| Formula | Space group | Functional | Lowest ω_opt(Γ) (< 0 if imaginary) [1/cm] |
|---|---|---|---|
| rhombohedral CaAg4Bi2 intermetallic | R-3m | PBE | 34.43 |
| hexagonal vanadium niobium carbide (VNbC2) | P-6m2 | PBEsol | 180.7 |